{"compound": "GaInO₄Zn", "space_group": "R3m", "system": "La_Zn, ordered cell, defect charge +1", "method": "HSE06", "remark": "its small supercell probably lowers the symmetry", "distance from La to O (the nearest O) [Å]": 2.20, "stretching force constant between La and O (the nearest O) [eV/Å²]": 9.2, "distance from La to O (the 2nd nearest O) [Å]": 2.24, "stretching force constant between La and O (the 2nd nearest O) [eV/Å²]": 8.7, "distance from La to O (the 3rd to 4th nearest O) [Å]": 2.26, "stretching force constant between La and O (the 3rd to 4th nearest O) [eV/Å²]": 8.2}
{"compound": "OZn", "system": "La_Zn, q = +1", "method": "HSE06", "distance from La to O (the 3 nearest O) [Å]": 2.23, "stretching force constant between La and O (the 3 nearest O) [eV/Å²]": 8.8, "distance from La to O (the 4th nearest O) [Å]": 2.28, "stretching force constant between La and O (the 4th nearest O) [eV/Å²]": 7.0}